PdPtY6Zn4 [Pmmm], superlattice with a 2 + 2 repeat | r2SCAN meta-GGA | average distance d_avg from Pt to the 8 nearest atoms: 3.015 Å